compound, symmetry, functional, DOS within ~0.2 eV of E_F [states/eV per atom]
RhNb2Ta3, "P4/mmm, tetragonal", DFT (r2SCAN), 0.805
InRh7, "Fm-3m, cubic", WC, 1.076